DFT results

amorphous InGaZnO4, O atom (bonded to 1 Ga and 3 Zn; 3.18 Å from the defect) at interstitial H (charge +1; as a hydroxyl; nearest metals Ga at 2.3 Å, Zn at 2.6 Å, In at 2.8 Å, In at 2.9 Å and In at 3.0 Å); r2SCAN meta-GGA (remark: not checked against measurements; a learned potential made the glass; includes a lasting rearrangement of the glass; without the cell's charged background, about 0.2 eV higher per unit of positive charge; with the core hole its sign may differ); initial-state O 1s binding-energy shift (relative to its element's mean in the defect-free film) 0.23 eV; initial-state O 1s binding-energy shift (relative to the same atom without the defect) -0.55 eV